First-principles data

RhCo4 (I4/m)
functional: r2SCAN
density of states within about 0.2 eV of the Fermi level: 0.829 states/eV per atom
spin polarisation near the Fermi level: -67.04 %
largest spin moment on one atom: 1.941 μB